Computed values

Within HSE06, the (100) surface of SrAu2P [I-4m2] (6.5 Å film) is found to have a work function of 3.55 eV.